Calculated properties

Compound & Symmetry & Case & Functional & Remark & Result \\
\hline
Ir$_4$Cd$_4$AlB & C2/m & keeping the Ir$_4$In$_4$AlB lattice & DFT (PBEsol) & - & theoretical band gap 0.00 eV \\
Hg$_2$ZnTe$_3$ & Imm2 & - & DFT (PBEsol) & - & lowest optical phonon at the zone centre (negative if imaginary) 23.76 cm⁻¹; mean lattice thermal conductivity at 300 K 1.813 W/(m K); mean lattice thermal conductivity at 300 K with a single isotope of each element 1.820 W/(m K) \\
MgBeC$_4$ & Cmmm & - & PET-MAD-S 1.6 (machine-learned potential) & - & volume 11.5 Å³ per atom \\
MgMn$_2$Au$_2$Sn & Imm2 & - & r2SCAN+rVV10 & not the ground state & volume 18.7 Å³ per atom \\